Calculated properties

Compound & Case & Functional & Remark & IAO atomic charge of hafnium in the electronic ground state [e] \\
\hline
amorphous HfO2 on amorphous In3GaZn2O8 & Hf atom (bonded to 6 O at 1.98 to 2.26 Å; 2.6 Å from the defect's centre; 3.0 Å into the amorphous HfO2 from the interface) at interstitial H (charge +1; 0.7 Å into the amorphous HfO2 from the interface) in a stack & hybrid DFT (HSE06) & one small model of the interface & 1.58 \\